The (111) face of Heusler Au₂InZr in Fm3̄m (terminated by a half layer of In, with Au beneath) was studied in r2SCAN, where its surface energy equals 1.0 J/m^2.
The (100) surface of FeAlSi2 in Cmcm (ending in FeAlSi2 over FeAlSi2) was studied in r2SCAN, where its surface energy equals 2.0 J/m^2.